Calculated properties

At the DFT-PBEsol level, Nb substituting for Sc (NbSc) (8-fold site) in Sc5Si3 in P63/mcm (1 out of 30) shows a substitutional energy of 0.37 eV.

According to r2SCAN+rVV10, Ge substituting for P (GeP) (site 5 of 6) in InGa4BP6 in P3m1 (1 out of 24) has a substitutional energy of 1.84 eV.

At the hybrid DFT (HSE06) level, Sn substituting for Al in MgY2Al in P4/mmm (1 in 8) shows a substitutional energy of -0.80 eV.

According to r2SCAN+rVV10, Na substituting for Mg (NaMg) in wolframite-type magnesium tungsten oxide in P2/c (1 out of 4) has a substitutional energy of 4.75 eV.

At the DFT (r2SCAN) level, W substituting for Nb in Ti3NbN in R-3m (1 in 7) shows a substitutional energy of 0.20 eV.

At the DFT-PBEsol level, La substituting for Y (LaY) in YScCu2O2Se2 in P4mm (1 out of 4) shows a substitutional energy of 0.17 eV.

According to r2SCAN+D3(BJ)-ATM, O substituting for N (site 1 of 4) in Sc7AlN8 in Pmmm (1 in 16) has a substitutional energy of -2.95 eV.

According to DFT-PBEsol, P substituting for O (PO) (site 1 of 2) in Sc2CoSnO6 in R3 (1 out of 24) has a substitutional energy of 5.60 eV.